formula, system, theory, computed largest spacing between adjacent energy levels near the Fermi level [eV], computed electronic gap between occupied and empty levels [eV]
kesterite-type SnZnCu2S4, "Al_Sn center, 1 in 4", r2SCAN meta-GGA, 0.559, 0.000